{"formula": "Al2GaB2P3N2", "sg": "Imm2", "xc": "PET-MAD-S 1.6 (machine-learned potential)", "atomic volume [Å^3/atom]": 13}
{"formula": "VMoTaO6", "sg": "P-421m", "xc": "MACE-MPA-0 (machine-learned potential)", "remark": "doubtful: it relaxed to a cell whose proportions differ from the given one's by over 8%", "atomic volume [Å^3/atom]": 12}
{"formula": "Zr6CO2", "sg": "P-31m", "xc": "r²SCAN", "atomic volume [Å^3/atom]": 16}
{"formula": "Ta2HfSi2", "sg": "P4/mbm", "xc": "r²SCAN", "atomic volume [Å^3/atom]": 16}
{"formula": "PdBaGe", "sg": "P213", "xc": "GGA-PBEsol", "atomic volume [Å^3/atom]": 25}
{"formula": "Ag2Ca4Sr", "sg": "P21/m", "xc": "r²SCAN", "atomic volume [Å^3/atom]": 34}
{"formula": "Pb2Si7C", "sg": "Cm", "xc": "GGA-PBEsol", "atomic volume [Å^3/atom]": 21}
{"formula": "hexagonal SrNiO3", "sg": "P63/mmc", "xc": "PET-OMAD-S (machine-learned potential)", "atomic volume [Å^3/atom]": 12}
{"formula": "Hg2SeTe", "sg": "P3m1", "xc": "Stillinger-Weber (force field)", "atomic volume [Å^3/atom]": 31}
{"formula": "GeBiTe3", "sg": "P-31m", "xc": "PBEsol+D3", "atomic volume [Å^3/atom]": 31}
{"formula": "Sn4Pb4S2Te5Se", "sg": "P2/m", "xc": "vdW-DF3-opt1", "atomic volume [Å^3/atom]": 30}
{"formula": "LiNaK4B2P4", "sg": "Cm", "xc": "r²SCAN", "atomic volume [Å^3/atom]": 26}